{"compound": "(11-20) face of alpha-AlF3", "system": "reaction Al(NMe2)* + F* + HNMe2(g) → Al(NMe2)2* + HF(g) at a top Al atom (originally bonded to 5 F), simulation cell with a 1.39 nm² cross-section parallel to the surface", "method": "HSE06-D3(BJ)//r²SCAN+rVV10", "remark": "not checked against measurements; a state may be metastable", "reaction energy of ligand uptake [eV]": 0.98}
{"compound": "fluorinated α-Al2O3(0001), θ(F) = 10.2 nm⁻²", "system": "reaction AlBr2* + F* + SiBr4(g) → AlBr3* + SiFBr3(g) at a top Al atom (originally bonded to 3 F and 3 O), rebuilt surface structure, A_cell = 1.37 nm²", "method": "rev-vdW-DF2//r²SCAN+rVV10", "remark": "not checked against measurements; a state may be metastable; the surface has many rebuilt forms, and lower ones may exist", "reaction energy of ligand uptake [eV]": 0.16}
{"compound": "(001)-oriented SnF4 surface", "system": "reaction SnH2* + F* + H2(g) → SnH3* + HF(g) at a top Sn atom (originally bonded to 6 F), simulation cell with a 1.65 nm² cross-section parallel to the surface", "method": "rev-vdW-DF2//r²SCAN+rVV10", "remark": "not checked against measurements; a state may be metastable", "reaction energy of ligand uptake [eV]": 0.95}